Relaxed structures from a DFT study of interstitial Ar in Bi3SbTe6 (R-3m)

They can include metastable forms and reference structures, such as a clean host or a free molecule. Learned potentials proposed many of the starting structures, and made any amorphous part.

A periodic cell (ArBi18Sb6Te36), relaxed in r2SCAN+rVV10:
61
Lattice="-4.3691 -2.5225 -10.4233 8.7383 5.045 -10.4233 0 -15.1351 0" pbc="T T T"
Bi 4.397 -0.023 -18.956
Sb 4.347 -7.609 -18.797
Te 1.963 -13.892 -17.302
Te 4.311 -2.702 -17.244
Te 4.386 -10.047 -17.076
Te 2.213 -6.359 -17.081
Ar 4.38 0.023 -15.648
Te -0.02 -5.063 -14.282
Te 0.013 -12.709 -14.186
Te 2.258 -8.808 -14.206
Te 6.531 -8.783 -14.194
Te 4.361 -5.088 -14.202
Te 4.42 -12.426 -14.013
Te 1.948 -1.3 -14.036
Te 6.765 -1.251 -13.97
Bi -2.155 -11.356 -12.509
Bi 0.049 -7.569 -12.52
Sb 4.395 -7.529 -12.486
Bi 2.128 -3.851 -12.455
Bi -2.172 -3.788 -12.502
Sb -0.078 -15.147 -12.403
Bi 2.171 -11.315 -12.414
Bi 6.617 -11.259 -12.373
Bi 6.588 -3.814 -12.436
Bi 4.338 0.02 -12.322
Te 2.091 -13.904 -10.46
Te 2.246 -6.377 -10.453
Te 4.297 -2.578 -10.464
Te -4.293 -17.604 -10.385
Te -2.236 -13.802 -10.414
Te -4.352 -10.123 -10.427
Te -0.007 -10.086 -10.424
Te 4.349 -10.053 -10.421
Te -2.098 -6.277 -10.396
Te 6.555 -6.31 -10.428
Te 0.003 -2.524 -10.433
Te 6.554 1.262 -10.424
Sb 4.267 -12.614 -8.49
Sb 0.086 -5.032 -8.465
Bi 6.492 -1.352 -8.471
Bi -2.119 -16.326 -8.406
Bi -2.18 -8.861 -8.426
Bi 6.522 -8.803 -8.411
Bi 2.171 -1.258 -8.352
Bi -0.048 -12.606 -8.339
Bi 2.149 -8.819 -8.345
Bi 4.363 -5.103 -8.346
Te -1.928 -3.742 -6.833
Te 2.218 -11.386 -6.668
Te -0.018 -7.465 -6.667
Te 2.163 -3.81 -6.653
Te 4.384 0.079 -6.715
Te 0.022 -15.11 -6.572
Te -2.258 -11.378 -6.644
Te 4.361 -7.592 -6.58
Te 2.209 -13.851 -3.782
Te 0.008 -10.066 -3.849
Te 2.147 -6.265 -3.765
Te -0.023 -2.601 -3.714
Bi 0.011 -12.557 -2.086
Sb 0.096 -5.042 -1.939

A periodic cell (ArBi18Sb6Te36, charge +2), relaxed in r2SCAN+rVV10:
61
Lattice="-4.3691 -2.5225 -10.4233 8.7383 5.045 -10.4233 0 -15.1351 0" pbc="T T T"
Sb 4.459 -7.588 -18.96
Bi 4.232 -0.011 -18.963
Te 2.047 -13.836 -17.205
Te 4.428 -9.999 -17.152
Te 2.359 -6.332 -17.219
Te 4.303 -2.48 -17.116
Te 5.951 1.351 -16.812
Te -0.014 -12.453 -14.374
Te 0.035 -4.997 -14.375
Te 2.197 -1.092 -14.35
Te 6.574 -8.763 -14.291
Te 4.457 -5.093 -14.341
Te 4.26 -12.428 -14.15
Te 2.217 -8.748 -14.246
Te 6.532 -1.202 -14.065
Sb 0.018 -14.854 -12.898
Bi -2.287 -3.808 -12.71
Bi 2.422 -3.781 -12.699
Bi 6.515 -11.172 -12.467
Bi 0.035 -7.486 -12.511
Sb 4.321 -7.517 -12.507
Bi 6.572 -3.8 -12.473
Bi 4.281 0.149 -12.47
Bi -2.211 -11.354 -12.442
Bi 2.144 -11.218 -12.436
Ar 0.024 -2.203 -10.969
Te 2.307 -6.257 -10.697
Te -2.126 -13.938 -10.456
Te 2.098 -13.829 -10.46
Te 4.335 -9.967 -10.483
Te 6.578 -6.304 -10.504
Te -2.13 -6.17 -10.473
Te -4.289 -2.505 -10.452
Te 4.264 -2.457 -10.517
Te 8.689 -2.497 -10.483
Te 6.474 1.323 -10.463
Te -0.08 -10 -10.425
Sb 4.288 -12.49 -8.489
Bi -2.284 -8.775 -8.492
Bi 4.538 -4.971 -8.491
Bi -0.041 -12.576 -8.435
Bi 6.548 -8.784 -8.45
Bi 2.161 -8.714 -8.449
Te 0.674 -4.11 -8.361
Bi 6.539 -1.195 -8.442
Bi -2.139 -1.324 -8.194
Bi 2.252 -1.042 -8.204
Te -2.28 -11.348 -6.775
Te 2.21 -11.251 -6.753
Te 4.377 -7.458 -6.719
Te 4.43 0.29 -6.685
Te -0.123 -7.873 -6.585
Te 0.007 -15.031 -6.49
Te 2.727 -3.469 -6.433
Sb -0.362 -5.098 -5.969
Te 2.219 -13.773 -3.941
Te -0.005 -10.116 -3.786
Te -0.096 -2.528 -3.793
Te 2.078 -6.274 -3.697
Bi 0.025 -12.604 -2.108
Sb 0.079 -4.976 -1.867

A periodic cell (ArBi18Sb6Te36, charge +4), relaxed in r2SCAN+rVV10:
61
Lattice="-4.3691 -2.5225 -10.4233 8.7383 5.045 -10.4233 0 -15.1351 0" pbc="T T T"
Sb 4.451 -7.625 -18.829
Bi 4.381 -0.016 -18.83
Te 2.127 -13.855 -17.173
Te 2.301 -6.346 -17.183
Te 4.414 -10.031 -17.066
Te 4.415 -2.557 -17.097
Te 0.088 -12.68 -14.306
Te 2.253 -8.737 -14.294
Te 4.385 -5.06 -14.311
Te 4.415 2.538 -14.314
Te 6.484 -8.769 -14.185
Te -0.027 -5.035 -14.2
Te 6.641 -1.211 -14.247
Te 2.204 -1.179 -14.142
Bi 6.694 -3.824 -12.679
Bi -2.048 -11.392 -12.636
Bi 2.24 -11.279 -12.628
Sb 4.375 -7.431 -12.61
Sb 0.125 -15.059 -12.461
Bi 6.501 -11.361 -12.487
Bi 0.04 -7.583 -12.487
Bi 2.212 -3.772 -12.54
Bi 4.458 0.066 -12.504
Bi -2.255 -3.864 -12.4
Te 2.183 -13.815 -10.55
Te 4.485 -2.571 -10.552
Te -2.156 -13.866 -10.467
Te 0.031 -10.086 -10.482
Te 2.176 -6.281 -10.464
Te 6.586 -6.311 -10.499
Te -0.015 -2.529 -10.502
Te -4.265 -10.189 -10.44
Te 8.716 -10.056 -10.419
Te 4.361 -9.999 -10.415
Te -2.162 -6.354 -10.408
Te 6.58 1.282 -10.438
Bi 2.256 -1.391 -8.963
Sb 4.402 -12.234 -8.645
Bi 6.886 -1.42 -8.627
Bi 0.033 -12.549 -8.476
Sb -0.111 -5.113 -8.528
Bi 4.495 -5.107 -8.49
Bi -2.259 -1.317 -8.474
Bi 2.17 -8.726 -8.353
Bi -2.101 -8.856 -8.346
Bi 6.584 -8.738 -8.335
Te 2.165 -3.805 -6.901
Te -2.196 -11.406 -6.68
Te 2.276 -11.331 -6.749
Te -2.116 -3.817 -6.718
Te 0.003 -7.455 -6.645
Te 4.376 -7.519 -6.595
Ar 5.058 0.355 -6.614
Te -0.279 -14.968 -6.532
Te 2.13 -1.06 -5.816
Te 0.088 -10.115 -3.953
Te 2.137 -6.249 -3.8
Te -0.08 -2.677 -3.667
Te 2.267 1.246 -3.711
Bi 0.016 -12.577 -2.065
Sb -0.021 -5.114 -2.049

A periodic cell (ArBi18Sb6Te36, charge +1, atomic moments summing to 0.6 μB), relaxed in r2SCAN+rVV10 with forces of up to 0.16 eV/Å left:
61
Lattice="-4.3691 -2.5225 -10.4233 8.7383 5.045 -10.4233 0 -15.1351 0" pbc="T T T"
Sb 4.463 -7.61 -18.923
Bi 4.237 -0.02 -18.932
Te 2.039 -13.842 -17.206
Te 4.436 -9.996 -17.156
Te 2.349 -6.339 -17.217
Te 4.313 -2.482 -17.085
Te 5.942 1.343 -16.732
Te -0.006 -12.341 -14.423
Te 2.192 -1.086 -14.368
Te 6.535 -8.756 -14.256
Te 4.432 -5.102 -14.302
Te 0.057 -4.995 -14.345
Te 2.237 -8.74 -14.19
Te 4.258 -12.42 -14.122
Te 6.552 -1.208 -14.14
Sb 0.029 -14.736 -12.977
Bi -2.276 -3.794 -12.676
Bi 2.418 -3.769 -12.66
Bi 0.037 -7.506 -12.479
Bi 6.575 -3.756 -12.489
Bi 4.324 0.121 -12.512
Bi -2.218 -11.358 -12.411
Bi 2.152 -11.24 -12.375
Bi 6.524 -11.183 -12.442
Sb 4.319 -7.517 -12.434
Ar 0.044 -1.986 -11.159
Te 2.288 -6.237 -10.612
Te -2.121 -13.934 -10.483
Te 2.108 -13.876 -10.466
Te 4.353 -9.993 -10.465
Te 6.587 -6.278 -10.483
Te -2.197 -6.215 -10.51
Te -4.276 -2.499 -10.452
Te 8.709 -2.479 -10.483
Te 4.297 -2.439 -10.479
Te 6.487 1.308 -10.455
Te -0.084 -10.012 -10.401
Te 0.212 -3.903 -8.741
Bi -0.027 -12.633 -8.452
Sb 4.273 -12.566 -8.475
Bi 4.487 -4.981 -8.5
Bi -2.264 -8.784 -8.438
Bi 6.584 -8.766 -8.433
Bi 2.178 -8.747 -8.442
Bi 6.524 -1.208 -8.41
Bi -2.069 -1.494 -8.187
Bi 2.165 -1.305 -8.15
Te 2.205 -11.286 -6.755
Te -2.246 -11.352 -6.747
Te 4.39 -7.466 -6.729
Te 4.396 0.208 -6.685
Te -0.058 -7.754 -6.62
Te -0.009 -15.086 -6.504
Te 2.765 -3.573 -6.288
Sb -0.163 -4.9 -6.197
Te 2.213 -13.76 -3.942
Te -0.007 -10.097 -3.789
Te -0.069 -2.523 -3.776
Te 2.118 -6.267 -3.672
Bi 0.019 -12.588 -2.111
Sb 0.084 -5.001 -1.88

A periodic cell (ArBi18Sb6Te36, charge +3, atomic moments summing to 0.6 μB), relaxed in r2SCAN+rVV10 with forces of up to 0.14 eV/Å left:
61
Lattice="-4.3691 -2.5225 -10.4233 8.7383 5.045 -10.4233 0 -15.1351 0" pbc="T T T"
Sb 4.415 -7.622 -18.824
Bi 4.397 -0.017 -18.838
Te 2.165 -13.835 -17.167
Te 2.261 -6.341 -17.171
Te 4.43 -10.028 -17.067
Te 4.42 -2.564 -17.115
Te 0.093 -12.699 -14.269
Te 2.267 -8.766 -14.285
Te 4.378 -5.073 -14.315
Te 6.606 -1.23 -14.258
Te 4.413 2.519 -14.312
Te 6.502 -8.767 -14.18
Te -0.04 -5.025 -14.249
Te 2.169 -1.165 -14.098
Bi 6.673 -3.818 -12.676
Bi -2.056 -11.384 -12.648
Bi 2.25 -11.308 -12.593
Sb 4.389 -7.442 -12.607
Bi 2.189 -3.78 -12.551
Bi 0.026 -7.573 -12.523
Bi 4.455 0.041 -12.488
Bi 6.533 3.752 -12.527
Sb 0.11 -15.051 -12.361
Bi -2.236 -3.836 -12.432
Te 2.243 -13.815 -10.457
Te -4.284 -10.196 -10.46
Te 0.032 -10.069 -10.504
Te -2.207 -6.372 -10.495
Te 2.171 -6.307 -10.486
Te 6.564 -6.297 -10.483
Te -0.045 -2.574 -10.514
Te 4.467 -2.581 -10.533
Te 6.596 1.279 -10.453
Te -2.172 -13.849 -10.436
Te 8.722 -10.06 -10.423
Te 4.392 -10.002 -10.42
Bi 2.233 -1.468 -8.871
Sb 4.416 -12.238 -8.652
Bi 6.871 -1.438 -8.645
Bi 0.036 -12.526 -8.49
Sb -0.054 -5.156 -8.521
Bi -2.244 -1.338 -8.48
Bi -2.118 -8.85 -8.379
Bi 2.181 -8.748 -8.368
Bi 4.42 -5.131 -8.449
Bi 6.596 -8.728 -8.342
Te 2.1 -3.898 -6.917
Te -2.21 -11.385 -6.698
Te 2.292 -11.33 -6.749
Te 0 -7.492 -6.66
Te -2.097 -3.838 -6.732
Te -0.285 -14.91 -6.552
Te 4.371 -7.542 -6.583
Ar 5.151 0.388 -6.624
Te 2.163 -0.824 -5.87
Te 0.074 -10.12 -3.942
Te 2.128 -6.267 -3.824
Te -0.056 -2.676 -3.729
Te 2.312 -13.768 -3.612
Bi 0.012 -12.558 -2.024
Sb -0.008 -5.08 -2.049

A periodic cell (ArBi18Sb6Te36, charge +4), relaxed in r2SCAN+rVV10 with forces of up to 0.11 eV/Å left:
61
Lattice="-4.3691 -2.5225 -10.4233 8.7383 5.045 -10.4233 0 -15.1351 0" pbc="T T T"
Te 4.36 -5.07 -20.816
Bi 4.242 -0.043 -18.897
Sb 4.43 -7.559 -18.74
Te 4.42 -10.022 -17.073
Te 2.275 -6.329 -17.124
Te 2.151 1.243 -17.054
Te 4.371 -2.484 -17.047
Te -0.005 -12.591 -14.284
Te 4.389 -12.577 -14.279
Te 6.544 -8.785 -14.279
Te 2.266 -8.704 -14.306
Te 4.388 -5.057 -14.251
Te 2.147 -1.198 -14.262
Te 0.121 -4.949 -14.164
Te 6.502 -1.255 -14.053
Sb 0.026 -15.031 -12.645
Bi 2.217 -11.197 -12.634
Sb 4.444 -7.542 -12.617
Bi -2.171 -11.367 -12.454
Bi 6.506 -11.267 -12.456
Bi 0.094 -7.48 -12.488
Bi 6.541 -3.838 -12.487
Bi -2.112 -3.717 -12.516
Bi 2.278 -3.702 -12.466
Bi 4.275 0.068 -12.497
Te -2.178 -13.805 -10.489
Te 4.395 -10.055 -10.497
Te 0.003 -10.044 -10.463
Te -2.184 -6.27 -10.49
Te 2.228 -6.281 -10.525
Te 0.002 -2.452 -10.531
Te 2.156 -13.709 -10.435
Te 6.635 -6.346 -10.409
Te 4.416 -2.466 -10.411
Te 6.486 1.319 -10.396
Sb -0.079 -5.022 -8.918
Bi 2.212 -0.877 -8.65
Bi 4.674 -5.156 -8.604
Bi -2.15 -16.237 -8.503
Bi -2.312 -8.856 -8.465
Bi 2.297 -8.816 -8.492
Bi 6.611 -8.849 -8.351
Bi 6.564 -1.214 -8.373
Bi -0.014 -12.504 -8.346
Sb 4.367 -12.504 -8.332
Te 0.042 -7.562 -6.855
Te -2.152 -3.711 -6.899
Te 0.021 -15.092 -6.693
Te 4.399 -7.53 -6.683
Te 4.359 0.165 -6.72
Te -2.237 -11.314 -6.625
Te 2.238 -11.29 -6.65
Ar 2.909 -3.249 -6.568
Te 0.17 -4.939 -5.687
Te 2.289 1.316 -3.887
Te 0.013 -10.043 -3.847
Te 2.057 -6.22 -3.66
Te -0.041 -2.628 -3.669
Bi 0.113 -12.61 -2.199
Sb -0.132 -5.083 -1.88
Te 0.008 -15.111 -0.048

A periodic cell (ArBi18Sb6Te36, charge +4), relaxed in r2SCAN+rVV10 with forces of up to 0.14 eV/Å left:
61
Lattice="-4.3691 -2.5225 -10.4233 8.7383 5.045 -10.4233 0 -15.1351 0" pbc="T T T"
Te 4.368 2.486 -20.84
Bi 4.327 0.04 -18.861
Sb 4.299 -7.646 -18.826
Te 2.176 -6.414 -17.183
Te 4.374 -2.521 -17.155
Te 4.323 -10.062 -17.023
Te 2.121 1.17 -17.011
Te 6.368 -3.776 -15.173
Te -0.057 -12.684 -14.256
Te 4.363 2.449 -14.288
Ar 3.653 -5.503 -14.219
Te -0.028 -5.037 -14.239
Te 2.079 -1.23 -14.153
Te 2.251 -8.903 -14.148
Te 6.48 -8.885 -14.132
Te 6.595 -1.183 -14.03
Bi 2.162 -11.481 -12.554
Bi -2.224 -3.762 -12.571
Sb -0.075 -15.101 -12.496
Bi 0.032 -7.583 -12.499
Bi 6.577 3.653 -12.536
Bi -2.116 -11.319 -12.415
Bi 4.259 0.019 -12.394
Bi 1.862 -3.63 -12.277
Sb 4.349 -7.98 -12.222
Bi 6.588 -3.767 -11.987
Te 4.383 -10.217 -10.458
Te 0.017 -10.136 -10.454
Te -2.196 -6.285 -10.487
Te -0.082 -2.461 -10.462
Te -2.191 -13.903 -10.429
Te -4.344 -10.095 -10.374
Te 6.551 -6.392 -10.36
Te 2.173 -6.345 -10.448
Te 4.301 -2.527 -10.355
Te 2.149 1.237 -10.382
Te 6.544 1.224 -10.413
Bi -2.101 -8.787 -8.498
Bi -0.024 -12.677 -8.394
Bi 2.244 -8.856 -8.387
Bi 4.29 -5.141 -8.38
Sb 0.054 -5.005 -8.399
Bi 6.479 -1.314 -8.381
Bi -2.283 -16.374 -8.283
Bi 2.071 -1.251 -8.261
Bi 6.504 -8.925 -8.25
Sb 4.319 2.383 -8.242
Te -2.265 -11.352 -6.759
Te 0.093 -7.449 -6.798
Te 2.2 -11.407 -6.651
Te -2.128 -3.851 -6.689
Te 4.34 -7.609 -6.561
Te 2.113 -3.854 -6.639
Te 4.33 -0.011 -6.574
Te -0.058 -15.15 -6.53
Te 2.199 -13.837 -3.811
Te 0.019 -2.648 -3.817
Te 0.019 -10.166 -3.711
Te 2.143 -6.286 -3.738
Bi -0.034 -12.708 -1.984
Sb 0.169 -4.977 -1.908

A periodic cell (ArBi18Sb6Te36, charge +3, atomic moments summing to 0.6 μB), relaxed in r2SCAN+rVV10:
61
Lattice="-4.3691 -2.5225 -10.4233 8.7383 5.045 -10.4233 0 -15.1351 0" pbc="T T T"
Te 4.378 2.495 -20.818
Sb 4.436 -7.55 -19.027
Bi 4.254 0.018 -18.629
Te 4.39 -10.038 -17.234
Te 2.268 -6.348 -17.222
Te 2.058 -13.899 -16.989
Te 4.358 -2.561 -16.989
Te 4.043 -7.786 -15.261
Ar 1.315 -9.346 -14.205
Te -0.009 -5.086 -14.17
Te 2.144 -1.299 -14.209
Te 6.605 -1.278 -14.23
Te 4.342 2.506 -14.17
Te -0.005 -12.769 -14.125
Te 6.54 -8.856 -13.994
Te 4.369 -5.064 -13.99
Bi -2.212 -11.386 -12.466
Bi -2.219 -3.749 -12.501
Sb -0.002 -0.106 -12.523
Bi 4.395 -0.075 -12.501
Bi 2.122 -3.785 -12.388
Bi 6.663 -3.728 -12.38
Bi 6.535 3.697 -12.386
Bi 2.161 -11.725 -12.21
Bi -0.317 -7.424 -12.208
Sb 4.438 -7.537 -12.149
Te -2.117 -13.921 -10.447
Te -0.05 -10.136 -10.43
Te 4.345 -10.15 -10.366
Te -4.354 -10.037 -10.437
Te 2.139 -6.323 -10.362
Te 6.559 -6.321 -10.401
Te -2.286 -6.237 -10.418
Te -0.003 -2.559 -10.372
Te 4.369 -2.53 -10.39
Te 2.204 1.112 -10.421
Te 6.534 1.245 -10.364
Bi 0.049 -12.651 -8.351
Bi 2.101 -8.894 -8.417
Bi 6.455 -8.898 -8.412
Bi -2.177 -8.795 -8.353
Bi 4.279 -5.126 -8.403
Bi -2.123 -1.341 -8.401
Bi 6.535 -1.197 -8.398
Sb -0.058 -5.077 -8.273
Sb 4.325 2.464 -8.276
Bi 2.158 -1.397 -8.208
Te -2.18 -11.368 -6.786
Te 4.274 -7.647 -6.72
Te 2.217 -11.394 -6.613
Te -0.002 -7.54 -6.614
Te 2.118 -3.906 -6.564
Te -2.161 -3.819 -6.578
Te -0.026 -0.022 -6.565
Te 4.365 0.013 -6.582
Te 2.216 -13.848 -3.805
Te -0.009 -10.113 -3.794
Te -0.035 -2.575 -3.783
Te 2.062 -6.257 -3.694
Sb -0.081 -5.025 -2.097
Bi 0.115 -12.571 -1.96

A periodic cell (ArBi18Sb6Te36, charge +3, atomic moments summing to 0.6 μB), relaxed in r2SCAN+rVV10:
61
Lattice="-4.3691 -2.5225 -10.4233 8.7383 5.045 -10.4233 0 -15.1351 0" pbc="T T T"
Sb 4.218 -7.519 -18.862
Bi 4.419 -0.088 -18.895
Te 4.343 -9.955 -17.127
Te 2.182 -6.312 -17.06
Te 4.336 -2.539 -17.05
Te 2.445 -13.623 -16.875
Te 6.411 -8.795 -14.261
Te -0.043 -5.032 -14.271
Te 6.596 -1.265 -14.265
Te 4.402 -12.559 -14.249
Te 2.208 -8.801 -14.231
Te 4.325 -5.082 -14.175
Te 2.067 -1.227 -14.243
Te -0.085 -12.684 -14.045
Bi 0 -7.574 -12.554
Bi 4.376 -0.002 -12.61
Sb 4.321 -7.551 -12.498
Bi -2.215 -3.826 -12.472
Bi 2.132 -3.732 -12.524
Sb -0.088 -0.092 -12.489
Bi 6.595 3.789 -12.528
Bi -2.262 -11.288 -12.365
Bi 2.228 -11.285 -12.446
Bi 6.437 -3.716 -12.372
Te 6.668 1.159 -10.596
Te 2.122 -13.901 -10.465
Te 4.403 -10.125 -10.524
Te 6.442 -6.285 -10.461
Te -2.328 -13.93 -10.449
Te 0.014 -10.084 -10.411
Te 8.706 -10.098 -10.421
Te 2.139 -6.364 -10.364
Te -2.224 -6.324 -10.43
Te -0.068 -2.559 -10.429
Te 4.247 -2.452 -10.427
Te 8.702 -2.472 -10.443
Sb 4.399 2.133 -8.915
Bi -0.382 -12.77 -8.668
Bi -2.217 -8.844 -8.385
Bi 2.353 -8.716 -8.444
Bi 6.594 -8.704 -8.412
Sb -0.044 -5.117 -8.372
Bi 4.308 -4.949 -8.384
Bi -2.249 -1.35 -8.354
Bi 2.044 -1.328 -8.353
Bi 6.528 -1.316 -8.359
Te -2.402 -11.42 -6.765
Te 4.328 0.042 -6.797
Te 0.044 -7.556 -6.71
Te 4.407 -7.421 -6.652
Te -2.193 -3.875 -6.652
Te -0.112 -15.133 -6.649
Te 4.089 -11.292 -6.591
Te 2.062 -3.824 -6.632
Ar 1.051 -11.519 -6.207
Te -0.001 -2.574 -3.867
Te 2.161 -6.335 -3.843
Te 2.17 -13.862 -3.74
Te -0.14 -9.988 -3.607
Sb 0.042 -5.06 -2.227
Bi -0.187 -12.622 -2.11

A periodic cell (ArBi18Sb6Te36, charge +4), relaxed in r2SCAN+rVV10:
61
Lattice="-4.3691 -2.5225 -10.4233 8.7383 5.045 -10.4233 0 -15.1351 0" pbc="T T T"
Te 4.36 -4.982 -20.778
Sb 4.408 -7.557 -18.8
Bi 4.499 -0.067 -18.741
Te 2.204 1.243 -17.168
Te 4.432 -10.04 -17.112
Te 2.276 -6.284 -17.113
Te 4.464 -2.539 -16.946
Te 4.431 -12.539 -14.364
Te 0.109 -5.044 -14.351
Te 2.157 -1.164 -14.267
Te 6.556 -8.76 -14.218
Te 4.44 -5.095 -14.213
Te 6.669 -1.233 -14.181
Te -0.062 -12.681 -14.056
Te 2.392 -8.722 -14.104
Bi -2.032 -3.839 -12.626
Bi 2.248 -3.705 -12.616
Bi 4.41 0.143 -12.632
Bi 6.668 3.775 -12.632
Bi 2.3 -11.308 -12.498
Bi 0.11 -7.509 -12.486
Sb 4.496 -7.507 -12.43
Bi 6.52 -3.762 -12.438
Sb 0.059 -0.062 -12.394
Bi -2.295 -11.43 -12.269
Te 0.055 -10.076 -10.461
Te 4.492 -10.131 -10.534
Te -2.13 -6.295 -10.455
Te 2.228 -6.203 -10.519
Te 0.048 -2.478 -10.471
Te 2.231 1.28 -10.462
Te 6.635 1.26 -10.481
Te -2.128 -13.94 -10.351
Te 6.633 -6.273 -10.38
Te -4.231 -2.604 -10.393
Te 4.38 -2.369 -10.396
Bi 2.227 -8.828 -8.842
Bi 6.885 -8.968 -8.627
Bi 4.435 -4.696 -8.629
Sb 0.081 -4.901 -8.519
Sb 4.558 2.487 -8.531
Bi -0.055 -12.662 -8.428
Bi -2.228 -8.868 -8.426
Bi 6.625 -1.17 -8.258
Bi 2.2 -1.139 -8.319
Bi -2.071 -1.271 -8.25
Te 2.394 -11.372 -6.9
Te 0.114 -7.404 -6.894
Te -2.193 -11.372 -6.667
Te 2.194 -3.775 -6.742
Te -2.03 -3.837 -6.617
Te 4.411 0.137 -6.626
Te 0.042 -15.073 -6.523
Ar 5.16 -7.098 -6.523
Te 2.408 -8.742 -5.603
Te 0.091 -2.619 -3.852
Te 2.276 -13.813 -3.755
Te -0.075 -10.143 -3.639
Te 2.122 -6.351 -3.636
Bi 0.011 -12.674 -2.021
Sb 0.002 -4.995 -1.985

A periodic cell (ArBi18Sb6Te36, charge +4), relaxed in r2SCAN+rVV10 with forces of up to 0.10 eV/Å left:
61
Lattice="-4.3691 -2.5225 -10.4233 8.7383 5.045 -10.4233 0 -15.1351 0" pbc="T T T"
Sb 4.412 -7.601 -18.849
Bi 4.257 -0.017 -18.697
Te 2.334 -6.319 -17.227
Te 4.314 -10.032 -17.087
Te 2.043 -13.888 -17.04
Te 4.313 -2.568 -17.008
Te -0.168 -7.287 -15.021
Te -0.005 -4.588 -14.442
Te 4.305 -12.599 -14.309
Te 6.428 -8.786 -14.258
Te 2.098 -1.26 -14.254
Te 4.338 -5.112 -14.187
Te 6.579 -1.227 -14.169
Te -0.048 -12.743 -14.134
Te 2.168 -8.826 -14
Bi 4.284 0.011 -12.571
Bi 6.459 -11.295 -12.549
Bi 6.538 -3.815 -12.49
Sb -0.008 -0.093 -12.491
Bi 2.157 -11.501 -12.413
Sb 4.441 -7.511 -12.393
Bi -2.265 -3.764 -12.428
Bi 2.253 -3.731 -12.423
Bi -2.246 -11.745 -12.248
Bi 0.057 -7.726 -11.904
Te 4.338 -10.065 -10.451
Te 6.55 -6.349 -10.487
Te 8.691 -2.553 -10.465
Te 4.332 -2.489 -10.478
Te 6.508 1.283 -10.518
Te -2.175 -14.038 -10.441
Te 2.174 -6.29 -10.402
Te -0.044 -2.545 -10.427
Te 2.166 1.224 -10.419
Te 8.704 5.007 -10.418
Te -0.035 -10.257 -10.328
Te -2.254 -6.282 -10.345
Bi 4.445 -5.033 -8.476
Bi -2.306 -8.883 -8.393
Bi 6.516 -8.864 -8.409
Bi 2.147 -8.841 -8.361
Sb -0.16 -5.114 -8.449
Bi 2.12 -1.265 -8.412
Bi 6.573 -1.228 -8.422
Sb 4.234 -12.532 -8.33
Bi -0.057 -12.77 -8.209
Bi -2.25 -1.406 -8.245
Te -0.104 -7.543 -6.763
Te 2.125 -3.859 -6.758
Te 4.334 0.119 -6.752
Te 4.358 -7.55 -6.702
Te -2.292 -11.414 -6.649
Te 2.183 -11.375 -6.606
Te -2.196 -3.904 -6.588
Te -0.039 -0.107 -6.511
Ar 1.695 -6.862 -3.951
Te -0.024 -10.168 -3.788
Te 2.21 1.252 -3.789
Te -0.07 -2.587 -3.735
Bi -0.056 -12.711 -2.109
Sb -0.318 -4.907 -1.885

A periodic cell (ArBi18Sb6Te36, charge +3, atomic moments summing to 0.6 μB), relaxed in r2SCAN+rVV10 with forces of up to 0.12 eV/Å left:
61
Lattice="-4.3691 -2.5225 -10.4233 8.7383 5.045 -10.4233 0 -15.1351 0" pbc="T T T"
Sb 4.411 -7.62 -18.836
Bi 4.409 -0.018 -18.832
Te 2.165 -13.858 -17.159
Te 2.282 -6.345 -17.172
Te 4.394 -10.027 -17.075
Te 4.424 -2.562 -17.113
Te 0.105 -12.704 -14.276
Te 2.267 -8.76 -14.265
Te 4.386 -5.079 -14.302
Te -0.019 -5.023 -14.266
Te 6.635 -1.226 -14.255
Te 4.415 2.513 -14.31
Te 6.451 -8.757 -14.121
Te 2.179 -1.173 -14.107
Bi -2.042 -11.386 -12.657
Bi 6.702 -3.825 -12.685
Bi 2.251 -11.315 -12.594
Sb 4.37 -7.428 -12.556
Bi 2.192 -3.783 -12.559
Bi 0.027 -7.548 -12.53
Bi -2.218 -3.832 -12.472
Bi 4.462 0.029 -12.489
Bi 6.53 3.742 -12.506
Sb 0.117 -15.054 -12.361
Te 4.53 -2.618 -10.576
Te -2.162 -13.849 -10.451
Te 2.246 -13.834 -10.458
Te -4.264 -10.19 -10.464
Te 0.042 -10.064 -10.505
Te -2.183 -6.338 -10.476
Te 2.157 -6.297 -10.457
Te 6.591 -6.314 -10.484
Te -0.043 -2.556 -10.498
Te 8.723 -10.069 -10.44
Te 4.38 -10.037 -10.403
Te 6.606 1.268 -10.446
Bi 2.276 -1.502 -8.933
Bi 6.881 -1.437 -8.654
Sb 4.414 -12.271 -8.621
Bi 0.013 -12.511 -8.498
Sb -0.031 -5.133 -8.486
Bi -2.269 -1.32 -8.47
Bi -2.104 -8.82 -8.397
Bi 2.181 -8.752 -8.359
Bi 6.588 -8.754 -8.36
Bi 4.441 -5.151 -8.443
Te 2.169 -3.887 -6.904
Te -2.215 -11.358 -6.716
Te 2.286 -11.342 -6.748
Te -2.095 -3.817 -6.714
Te 4.382 -7.555 -6.581
Te 0.009 -7.486 -6.645
Ar 5.083 0.262 -6.568
Te -0.486 -14.802 -6.486
Te 1.957 -0.725 -6.009
Te 0.102 -10.134 -3.959
Te 2.141 -6.26 -3.828
Te -0.047 -2.663 -3.737
Te 2.337 -13.778 -3.626
Sb 0.01 -5.074 -2.053
Bi 0.029 -12.57 -2.029
